formula, symmetry, system, functional, remark, result
(010) AlGa4InSb6 surface, "Cm, monoclinic", 19.6 Å thick, DFT (r2SCAN), -, computed minimum vertical band gap 1.017 eV
Ga2In4N5As, "P1, triclinic", "neutral vacant nitrogen site (site 4 of 5), 24-atom supercell, elemental reference states", BEEF-vdW, doubtful: it includes the strain energy of another functional's geometry, E_f 0.42 eV
V8Sn, I4/mmm, "(101) surface, 8.6 Å film", DFT (PBEsol), -, work function 3.73 eV
Mn2W, "Fd-3m, cubic", "neutral tungsten on the manganese site, 24-site supercell", DFT (r2SCAN), -, "near-Fermi-level density of states (DOS, window half-width ≈ 0.4 eV) 1.169 states/eV per atom"
Y2Ag2Ga3, C2/m, -, DFT-LDA, -, "near-Fermi-level density of states (DOS, window half-width ≈ 0.4 eV) 0.486 states/eV per atom"
MnSrTeO6, "P312, trigonal", "neutral oxygen interstitial, 27-atom supercell, elemental reference states", DFT (PBEsol), -, E_f 1.60 eV
Al2InSc3N6, "Pmmm, orthorhombic", -, DD-r2SCANH, -, computed maximum bandgap in the neighbourhood of the Fermi energy 2.037 eV; computed energy separation between the highest filled and lowest empty states 2.037 eV
Pb3MgS4, "R-3m, rhombohedral", "neutral vacant lead site (site 2 of 2), 32-atom supercell, elemental reference states", hybrid DFT (HSE06), doubtful: it includes the strain energy of another functional's geometry, E_f 2.74 eV
CuSc2Se, "Cmcm, orthorhombic", -, TM, doubtful: it includes the strain energy of another functional's geometry, enthalpy of formation -0.93 eV per atom
silicon monoselenide, "Cmc21, orthorhombic", "2D sheet, 1 monolayer", r2SCAN+D4, -, harmonic average of the effective mass of holes over crystal directions 0.965 mₑ
TiWRh3Co3, P-4m2, "neutral Co vacancy (next to 4 Co, 4 Rh and 4 W), 32-atom cell", TM, -, "near-Fermi-level density of states (DOS, window half-width ≈ 0.4 eV) 0.850 states/eV per atom"
ordered Sn0.0625Si0.9375, "P3m1, trigonal", "neutral vacant silicon site (site 11 of 15), tin-rich, 64 atoms/cell", hybrid DFT (HSE06), doubtful: it includes the strain energy of another functional's geometry, E_f 3.10 eV
NiCo2TiSi5, "P3m1, trigonal", "neutral vacant nickel site, 36-site supercell", AM05, -, "near-Fermi-level density of states (DOS, window half-width ≈ 0.4 eV) 0.403 states/eV per atom"
TiCoAl, I4mm, -, hybrid DFT (HSE06), -, "near-Fermi-level density of states (DOS, window half-width ≈ 0.4 eV) 0.605 states/eV per atom"
(001) Bi2RuNaO6 surface, "P21/c, monoclinic", 4.0 Å thick, DFT (PBEsol), not the ground state, CBM depth below vacuum 4.03 eV
(11-20) Ag3Te surface, "P63/mmc, hexagonal", 9.2 Å thick, DFT (r2SCAN), -, E_surf 0.39 J/m2